When the reaction N-H* + LaCp3 → N-La(C5H5)2* + CpH (first ligand exchange) on β-Si3N4(0001) terminated with 6.0 NH2 and 6.0 NH groups per nm² (1.50 nm² surface cell) is calculated with r2SCAN+rVV10, the d(La–N) of the new bond in the product is 2.47 Å.